Computed values

Q: What does r²SCAN-D4//ωB97X-D3(BJ) give for the gas-phase dissociative ionization e⁻ + Sn(tBu)(NMe2)2 → Sn(tBu)(NMe2)⁺ + NMe2 + 2 e⁻ (remark: not checked against measurements)?
A: The thermochemical threshold energy at 0 K is 7.92 eV.

Task: estimate the B2GP-PLYP-D3(BJ)//ωB97X-D3(BJ) result for the gas-phase dissociative electron attachment e⁻ + GaMe(iPr) → GaMe + iPr⁻ (remark: not checked against measurements).
Answer: thermochemical threshold energy at 0 K 1.38 eV

Task: estimate the ωB97M-V//ωB97X-D3(BJ) result for the gas-phase dissociative electron attachment e⁻ + B(OiPr) → B + OiPr⁻ (remark: not checked against measurements).
Answer: thermochemical threshold energy at 0 K 4.68 eV

Q: What does PBE0-D3(BJ)//ωB97X-D3(BJ) give for electron-impact dissociative attachment of SCl2 gas forming SCl and Cl⁻ (remark: not checked against measurements)?
A: The thermochemical threshold energy at 0 K is -0.92 eV.

Task: estimate the ωB97M-V//ωB97X-D3(BJ) result for the gas-phase dissociative electron attachment e⁻ + AlMe2(PH3) → AlMe2⁻ + PH3 (remark: not checked against measurements).
Answer: thermochemical threshold energy at 0 K -0.60 eV

Q: What does PBE0-D3(BJ)//ωB97X-D3(BJ) give for the reaction WO(NH2)(g) + e⁻ → WO⁺(g) + NH2⁻(g) + e⁻ (remark: not checked against measurements)?
A: The thermochemical threshold energy at 0 K is 11.29 eV.

Q: What does ωB97M-V//ωB97X-D3(BJ) give for the appearance of H⁺ from gaseous GaH2(NH3) under electron impact (co-products: GaH(NH3) + 2 e⁻) (remark: not checked against measurements)?
A: The thermochemical threshold energy at 0 K is 15.36 eV.

Q: What does r²SCAN-D4//ωB97X-D3(BJ) give for the gas-phase ion-pair formation e⁻ + TaMeCl → TaMe⁺ + Cl⁻ + e⁻ (remark: not checked against measurements; a ground state's spin is unsure)?
A: The thermochemical threshold energy at 0 K is 8.15 eV.

Task: estimate the ωB97M-V//ωB97X-D3(BJ) result for the appearance of Cl⁺ from gaseous YCl3(NH3) under electron impact (co-products: YCl2(NH3) + 2 e⁻) (remark: not checked against measurements).
Answer: thermochemical threshold energy at 0 K 18.73 eV

Q: What does ωB97M-V//ωB97X-D3(BJ) give for the gas-phase dissociative ionization e⁻ + pyrazole → C3H3N2⁺ (SMILES C1=C[N]N=C1) + H + 2 e⁻?
A: The thermochemical threshold energy at 0 K is 14.13 eV.

Task: estimate the r²SCAN-D4//ωB97X-D3(BJ) result for the gas-phase dissociative electron attachment e⁻ + InMe(SMe) → In(SMe) + CH3⁻ (remark: not checked against measurements).
Answer: thermochemical threshold energy at 0 K 0.98 eV

Task: estimate the r²SCAN-D4//ωB97X-D3(BJ) result for the gas-phase dissociative electron attachment e⁻ + SiCpCl → SiCl⁻ + Cp (remark: not checked against measurements).
Answer: thermochemical threshold energy at 0 K 1.70 eV